{"formula": "O6VY3", "sg": "Cmc2_1", "xc": "Meep, on r2SCAN+U with the gap of HSE06", "wire-grid polarizer extinction ratio at 193 nm [dB]": 9.6, "wire-grid polarizer transmittance at 193 nm [%]": 50}